First-principles data

Compound & Space group & Case & measured & Theory & Result \\
\hline
Ir6Y7Cl2 & I4/mmm & - & - & r²SCAN+rVV10 & formation enthalpy -1.14 eV/atom \\
ZrPdCl6 & P-1 & - & - & HSE06+D3 & formation enthalpy -1.45 eV/atom \\
PbThTe & I4/mmm & - & - & PBEsol & electron-phonon resistivity at 300 K 12.9 μΩ·cm \\
SnAlNb6 & Pm-3 & - & - & r²SCAN, from the optical spectrum & intraband plasma energy ħω_p 3.78 eV \\
Rh2BaB2 & I4/mmm & wavelength: 633, thickness: 10 & - & PBEsol & color coordinate difference a* − b* -3 \\
PtRh3P2 & P-4m2 & - & - & r2SCAN & formation enthalpy -0.76 eV/atom \\
ZrURb2O6 & P4/mmm & - & - & r2SCAN & formation enthalpy -3.04 eV/atom \\
ZnThN2 & Cmc21 & - & - & r2SCAN & optical dielectric constant 7.19 \\
SnNa2GeF6 & R3m & - & - & HSE06 & computed bandgap energy 5.54 eV \\
Ni2LiP2 & I4/mmm & - & - & PBEsol & formation enthalpy -0.67 eV/atom \\
VTl3S4 & I-43m & - & band gap = 1.76 eV (cubic, photoconductivity) & HSE06 & computed smallest direct band-gap energy Eg,dir 2.73 eV \\
BiTeI & F-43m & - & - & r²SCAN+rVV10 & lowest zone-centre optical mode frequency 29 cm⁻¹; maximum zone-center phonon frequency with LO-TO splitting 149 cm⁻¹; mean polar phonon frequency 65 cm⁻¹ \\
wurtzite ZnO & - & - & density = 5.6 g/cm³ (zincite), cohesive energy = 728.18 kJ/mol (standard enthalpy of atomisation at 298 K) & r²SCAN+rVV10 & ρ_calc 5.77 g cm⁻³; E_hull (compound itself excluded from the hull) -954 meV per atom; E_coh per atom 3.93 eV/atom \\
In2Mg3N & R-3m & - & - & r2SCAN & V/N 18.8 A^3/atom \\
Mg4SrSi & Cmcm & - & - & r2SCAN & V/N 24.4 A^3/atom \\
Y2CI2 & P-3m1 & - & - & r²SCAN+rVV10 & ρ_calc 5.46 g cm⁻³; E_hull (compound itself excluded from the hull) -7 meV per atom; E_coh per atom 5.07 eV/atom \\